Calculations on Rh5Zn2SiB2 (P4/mbm) with r²SCAN (remark: metallic, and in good metals electrons carry most of the heat) yield a Pugh's ductility index (B/G) of 2.61, a longitudinal speed of sound of 6.14 km s⁻¹, a shear-wave speed c_s of 3.09 km s⁻¹, an average sound velocity of 3.47 km s⁻¹, a Debye temperature θ_D of 450 K and a minimum lattice thermal conductivity of 1.3 W/m·K.
With r²SCAN, we obtain for CuHf4N3 (R-3m) a mean Bader atomic volume of copper of 19.9 Å^3, a mean Bader atomic volume of hafnium of 12.4 Å^3 and a mean Bader atomic volume of nitrogen of 12.0 Å^3.
Calculations on La4PdGe (Pmmn) with r²SCAN yield an imaginary dielectric function ε_2 (interband only) at 3 eV of 12 and an imaginary dielectric function ε_2 (interband only) at 5 eV of 6.4.
With r²SCAN, we obtain for La2Fe14B (P4_2/mnm) a site-projected magnetic moment of B of -0.24 μ_B.
Calculations on MgCu2-type ZrV2 with r²SCAN yield an abs(C_Q) for V of 1.66 MHz and a highest ν_NQR(V) of 0.355 MHz.
Calculations on TlNpCl5 (C2/c) with r2SCAN+U yield an energy above the convex hull of 31 meV per atom and a crystal density of 4.26 g cm⁻³.
Calculations on the 119Sn nuclear gamma resonance (NGR) spectrum of Mg5Sn2Ge2 (Cmce) with r²SCAN yield an isomer shift (IS) at the Sn site relative to CaSnO3 or SnO2 of 2.35 mm/s, a quadrupole splitting ΔE_Q of Sn of 1.64 mm/s, an electric field gradient V_zz at Sn of -19.6 ×10²¹ V/m² and an EFG asymmetry parameter η at the Sn site of 0.26.
With r²SCAN, we obtain for Ca2Au2GaAl3 (Cm) an elastic tensor component C11 of 124 GPa, an elastic tensor component C12 of 53.8 GPa, an elastic tensor component C13 of 27.1 GPa, an elastic tensor component C22 of 152 GPa, an elastic tensor component C23 of 71.0 GPa and an elastic tensor component C33 of 119 GPa.
Calculations on Ca3LaGa2 (Pmc2_1) with r²SCAN yield a 4p-projected electron count per Ga site in the occupied bands of 3.2 and a normalized first moment of the occupied Ga 4p projected density of states about E_F of -0.97 eV.
Calculations on InGa2Sn (P4/mmm) with r²SCAN yield a modulus of rigidity (G) of 7.4 GPa, a Young's modulus E of 21.2 GPa, a negative ratio of transverse to axial strain of 0.43, a crystal density of 6.88 g cm⁻³, a B of 50.6 GPa and a Ranganathan–Ostoja-Starzewski anisotropy index of 2.9.
Calculations on Tl3MnPa2S6 (C2/m) with r2SCAN+rVV10 yield a ⟨q_Bader⟩(Tl) of 0.57 e, a ⟨q_Bader⟩(Mn) of 1.26 e, a ⟨q_Bader⟩(Pa) of 2.09 e and a ⟨q_Bader⟩(S) of -1.19 e.
With r²SCAN, we obtain for Ta2Ga3Al4 (C2/m) an electric field gradient V_zz at Ta of -16.8 ×10²¹ V/m², an EFG asymmetry parameter η at the Ta site of 0.40, an abs(C_Q) for Ta of 1289 MHz and a highest ν_NQR(Ta) of 272 MHz.